First-principles data

At the r2SCAN level, a (0001) slab of GdNi$_3$ in R$\bar{3}$m shows a surface energy γ of 1.55 J/m².

At the r2SCAN level, a (013) slab of CaYZn$_{10}$ in Pmmm shows a surface energy γ of 1.22 J/m².

At the r2SCAN+rVV10 level, a (105) slab of CaNi$_2$Ge$_2$ in I4/mmm (non-spin-polarized) shows a surface energy γ of 1.37 J/m².

At the r2SCAN level, a (001) slab of HoPt in Pnma shows a surface energy γ of 1.34 J/m².

At the r2SCAN level, a (10$\bar{1}$1) slab of NaTi$_8$O$_{13}$ in R$\bar{3}$ shows a surface energy γ of 0.97 J/m².

At the r2SCAN level, a (112) slab of Ta$_5$GeB$_2$ in I4/mcm shows a surface energy γ of 3.17 J/m².

According to r2SCAN+U+rVV10, a (210) slab of La$_2$TiO$_5$ in Pnma has a surface energy γ of 0.83 J/m².

At the r2SCAN level, the (110) surface of Ti6TaRh5 in P4/mmm shows a surface energy γ of 1.90 J/m².

At the r2SCAN level, a (311) slab of Ir$_6$Al$_2$B in Fm$\bar{3}$m shows a surface energy γ of 2.36 J/m².

According to r2SCAN+U, a (010) slab of NiC$_2$O$_4$ in P2$_1$/c has a surface energy γ of 0.38 J/m².

At the r2SCAN+rVV10 level, the (100) surface of half-Heusler TiPdSn in F-43m shows a surface energy γ of 1.93 J/m².

At the r2SCAN level, the (10-13) surface of ScAuSi in P-6m2 shows a surface energy γ of 1.47 J/m².

At the r2SCAN level, a (001) slab of Sc$_2$SiSe in I4$_1$/amd shows a surface energy γ of 0.77 J/m².

At the r2SCAN level, the (310) surface of Cd3BeTe4 in P-43m (remark: perhaps lowered by a distortion) shows a surface energy γ of 0.37 J/m².

At the r2SCAN+rVV10 level, a (110) slab of Tl$_2$CdSnS$_4$ in I$\bar{4}$2m shows a surface energy γ of 0.30 J/m².

At the r2SCAN level, a (111) slab of La$_3$GdO in Pm$\bar{3}$m shows a surface energy γ of 0.82 J/m².